Computed values

r2SCAN+rVV10 run on Fm-3m TiN(100) on P3121 BiPO4(10-10) finished: shortest film–substrate distance = 1.93 Å
r2SCAN+rVV10 run on SrSe (100) (Fm3̄m)/SrCaSn (001) (Pnma) junction, lattice match 2 finished: work per unit area to separate the interface into two free surfaces = 0.654 J/m², shortest film–substrate distance = 3.07 Å, interface dipole Δ = -0.433 eV
a dielectric-dependent hybrid + SOC run on β-Al₀.₂₅In₀.₂₅Ga₁.₅O₃/β-Al₀.₅In₀.₅GaO₃ heterostructure on β-Al₀.₅In₀.₅GaO₃(010) finished: barrier height for electrons going from β-Al₀.₂₅In₀.₂₅Ga₁.₅O₃ to β-Al₀.₅In₀.₅GaO₃ = -0.0266 eV, calculated energy gap of β-Al₀.₂₅In₀.₂₅Ga₁.₅O₃ = 4.86 eV, calculated energy gap of β-Al₀.₅In₀.₅GaO₃ = 4.68 eV
r2SCAN+rVV10 with HSE06 band edges run on film of Ar (100) (Fm3̄m) on AlGaAs₂ (001) (P4̄m2) [zincblende (100)] finished: barrier height for holes going from Ar to AlGaAs₂ = -5.85 eV, barrier height for electrons going from AlGaAs₂ to Ar = 2.81 eV
r2SCAN+rVV10 with HSE06 band edges run on film of LiI (100) (Fm3̄m) on KDyS₂ (0001) (R3̄m), lattice match 3 (remark: 4f levels left out) finished: barrier height for holes going from LiI to KDyS₂ = -3.49 eV, barrier height for electrons going from KDyS₂ to LiI = -1.69 eV
r2SCAN+rVV10 run on In (001) (I4/mmm)/CdTe (100) (F4̄3m) junction (remark: this method failed a lab check: work of separation) finished: work per unit area to separate the interface into two free surfaces = 0.473 J/m²
r2SCAN+rVV10 run on Ru (101̄0) (P6₃/mmc)/B₆O (101̄1) (R3̄m) junction, lattice match 2 (remark: this method failed a lab check: work of separation) finished: work per unit area to separate the interface into two free surfaces = 3.96 J/m²
r2SCAN+rVV10 with HSE06 band edges run on TaSi₂ (101̄0) (P6₄22)/CaCrO₄ (100) (I4₁/amd) (remark: this method failed a lab check: a barrier's change between two metals on one substrate) finished: Schottky barrier Φn = 0.261 eV, Schottky barrier Φp = 3.30 eV
r2SCAN+rVV10 run on YF₃ (101) (Pnma)/KLuS₂ (0001) (R3̄m) junction finished: work per unit area to separate the interface into two free surfaces = 0.317 J/m², shortest film–substrate distance = 2.62 Å, interface dipole Δ = 1.30 eV
HSE06 + SOC run on Si0.53125Ge0.40625Sn0.0625/Si on Si(110) finished: barrier height for electrons going from Si₀.₅₃₁₂₅Ge₀.₄₀₆₂₅Sn₀.₀₆₂₅ to Si = 0.0587 eV, barrier height for holes going from Si₀.₅₃₁₂₅Ge₀.₄₀₆₂₅Sn₀.₀₆₂₅ to Si = 0.652 eV, calculated energy gap of Si₀.₅₃₁₂₅Ge₀.₄₀₆₂₅Sn₀.₀₆₂₅ = 0.412 eV, calculated energy gap of Si = 1.12 eV
r2SCAN with HSE06 band edges run on VN–InAlAs₂ (110) interface (remark: this method failed a lab check: a barrier's change between two contacts on one III–V crystal; this method failed a lab check: a barrier's change between two nitrides or other such compounds on Si or Ge) finished: Schottky barrier Φn = 0.675 eV, Schottky barrier Φp = 0.685 eV
r2SCAN+rVV10 run on YF₃ (101) (Pnma)/CdCl₂ (0001) (R3̄m) junction finished: work per unit area to separate the interface into two free surfaces = 0.249 J/m², shortest film–substrate distance = 2.89 Å, interface dipole Δ = 0.297 eV
r2SCAN+rVV10 run on Ru (0001) on a wurtzite-type BeO (112̄0) substrate finished: interfacial separation = 2.25 Å
r2SCAN meta-GGA run on Cd₉O₂S₇ (P4̄m2, No. 115) finished: modulus of elasticity in shear = 18 GPa, modulus of elasticity = 50 GPa
r2SCAN+rVV10 with HSE06 band edges run on monolayer PtSSe stacked on monolayer ZrS₂ finished: barrier height for electrons going from ZrS₂ to PtSSe = 1.03 eV
r2SCAN+rVV10 with HSE06 band edges run on Fm-3m RbF(100) on P63mc ZnS(10-10) [4H polytype] finished: barrier height for holes going from RbF to ZnS = -2.51 eV, barrier height for electrons going from ZnS to RbF = 1.79 eV